First-principles data

We ran LAK ΔSCF on r2SCAN geometries on an O atom (of a hydroxyl; neighbours In at 2.06 Å (which has 4 O), In at 2.30 Å (5 O); H at 0.968 Å; 0.97 Å from the defect) at interstitial H (charge +1; as a hydroxyl; nearest metals In at 2.6 Å, In at 2.6 Å, Zn at 3.7 Å, Zn at 3.7 Å and Zn at 3.8 Å) in reduced-density amorphous InGaZnO₄ (ρ = 4.75 g cm⁻³) (remark: a learned potential made the glass; without the cell's charged background, about 0.2 eV higher per unit of positive charge) and found that its O 1s core-level binding energy shift relative to the O average in the defect-free film is 1.63 eV.
When one triplet O2 molecule in amorphous Al2SiO5 (at one cell's bottleneck, in a ring of 3 Al, 4 Si and 7 O atoms, centred 1.56 Å from the nearest atom of the undisturbed glass, closest contact O to O 2.28 Å) is calculated with r2SCAN on r2SCAN+rVV10 geometries (remark: not checked against measurements; a learned potential made the glass; bonds of the glass change; the search can miss sites where the gas takes an electron or reacts), the permeation barrier (highest point on the lowest-barrier path through the glass, relative to the free gas) is 2.75 eV.
When substitutional Au (Au_Si) in silicon (Si) (charge 0, spin 1/2, about C1 symmetry, nucleus: Si with 4 Si at 2.35 to 2.36 Å, 3.81 Å from the atom with the most spin) is calculated with PBEsol on HSE06 geometries (remark: not the lowest state that a search found; the ground state is unsure; the isotropic part lacks core polarization), the isotropic part of the ²⁹Si hyperfine tensor is -20.3 MHz and the ²⁹Si anisotropic hyperfine parameter b (with A∥ = a + 2b) is -4.27 MHz.
We ran RPBE//rev-vdW-DF2 on H₂* → 2 H* on CO-precovered Rh(111) (9.9 CO/nm²) (1.01 nm² cell) (remark: not checked against measurements) and found that its Δ_rE for separately adsorbed species is -0.62 eV.
When the aqueous wet-etch step in which HF breaks the Ge-H bond of Ge(GeH₃)F₂-H (a cluster model for germanium) (3 further explicit waters, etchant at 1 mol/L, associative path) is calculated with ωB97M-V/C-PCM//B3LYP-D4 (remark: this method missed its lab check; the change with temperature is unreliable; ωB97M-V's barriers for Ge and SiGe are far above those from measured etch rates), the lg(k/s⁻¹) per bond from Eyring theory at 80 °C and c(etchant) = 1 mol/L is -6.0.
We ran optB88-vdW//r2SCAN+rVV10 on the reaction [C2H5O]* + Hf(OtBu)4 → OtBu* + [C2H5O]Hf(OtBu)3 (Hf(OtBu)4 = tetrakis(tert-butoxo)hafnium) at a full inhibitor layer of ethanol (bound by EtOH → C2H5O* + ½ H2; 5.7 per nm²), less one molecule per cell, on bare Ru(0001) (1.57 nm² cell) (remark: not checked against measurements; the separated products may be too high) and found that its E(separated products) − E(separated reactants) is 0.49 eV.
When the aqueous complexation of the [Ce(HO₂)₂(H₂O)₅]⁺ cation by the HO₂⁻ anion to produce [Ce(HO₂)₃(H₂O)₃] + 2 H₂O (ligand, in any protonation state: peroxide) is calculated with ωB97M-V/C-PCM//B3LYP-D4 with no outer waters (remark: the same calculation in ωB97M-V/SMD missed its lab check), the log10 of the complex formation constant at 25 °C is 16.1.
We ran HSE06 on r2SCAN+rVV10 geometries on Ga-doped, O-deficient tetragonal ZrO₂ (P42/nmc) with Ga on 6.25% of cation sites and compensating vacancies on 1.56% of O sites (clamped to the polar phase's (001) plane at 0% biaxial strain, in its own lowest orientation, one quasi-random Zr30Ga2O63 cell) (remark: not checked against measurements) and found that its computed energy gap (counting any defect levels) is 5.42 eV.